When a Ga atom (bonded to 4 O at 1.81 to 1.88 Å) (the higher in coupling of 2 such) in amorphous InGaZnO$_4$ with a low mass density of 5.53 g cm⁻³ (defect-free quenched configuration #8) is calculated with HSE06 on r²SCAN geometries (remark: such values missed their lab check; a learned potential made the glass), the ⁷¹Ga quadrupole coupling constant (C_Q) is 19.6 MHz.